Calculated properties

At the r²SCAN level, the (001) surface of KLiCu2Br4 (I222) (4.2 Å film) shows an EA of 2.41 eV. At the PET-OMat-S (machine-learned potential) level, CoNi2Cu2 (P-3m1) shows a lowest optical-branch frequency at the BZ center (negative for an imaginary mode) of 75.36 cm^-1. At the HSE level, the (11-20) SrLaAg2Ge2 surface (P-3m1) (d_slab = 9.1 Å) shows a computed Eg of 0.00 eV. At the r²SCAN level, Al replacing In (AlIn) (next to 4 S) in In6Se3S5 (R3m) (substituted fraction x = 1/12) shows a substitution energy E_sub of -0.92 eV. According to r²SCAN, neutral antisite Pt on the Bi sublattice (PtBi) (next to 1 Bi and 3 Pd) in PtPd3Bi8 (R-3) (24-atom supercell, referenced to the pure elements) has a defect formation energy of 1.14 eV. At the HSE level, the (100) LaAg4Al2 surface (I4/mmm) (d_slab = 3.5 Å) (remark: doubtful: it includes the strain energy of another functional's geometry) shows a specific surface energy of 1.08 J/m^2. According to r²SCAN, vanadium replacing Mo in Mo2CrMn3 (R-3m) (substituted fraction x = 1/8) (remark: doubtful) has a unit cell dimension a of 4.888 Å, a unit-cell parameter c of 11.43 Å, an average bond length at the dopant site (16 nearest neighbors) of 2.840 Å and a change in cell volume per atom of 6.619 %. At the EV93 level, B replacing C (BC) in TiC2O6 (P21/c) (25% B doping) shows a total spin magnetic moment of the cell of 1 Bohr magnetons and a maximum local spin moment of 0.371 Bohr magnetons.